Simulation summary

PbTlRbO2 (space group #14) was studied in r2SCAN+rVV10, where its volume equals 21.7 A^3/atom. Fe2PtGa (space group F-43m) (double counting: fixed, kelvin: 600) was studied in PBEsol+DMFT at 600 K with a fixed double counting, where its minimum of the magnetic-ion character at the VBM and at the CBM (DMFT, 0 if gapless or if the gap is set by a wide band) equals 0.0 % and its DMFT average long-lived local moment per Fe atom equals 2.3 Bohr magnetons. Within r2SCAN+D4, C2N2SF2 (space group P21/m) is found to have a net spin moment of 0.00 μ_B/atom. SnRh (space group #221) was studied in DFT (PBE), where its theoretical energy gap equals 0.00 eV. Within DFT (r2SCAN), ThTi2N4 (space group Pna21) is found to have a volume of 14.0 A^3/atom. HgTi2N (space group #194) was studied in DFT (r2SCAN), where its volume equals 14.2 A^3/atom. Within DFT (r2SCAN), Fe3PbTe3 (space group #11) is found to have a theoretical energy gap of 0.00 eV. Within GW (G0W0 from HSE06), Rb4OBr2 (space group I4/mmm) is found to have a theoretical energy gap of 2.98 eV.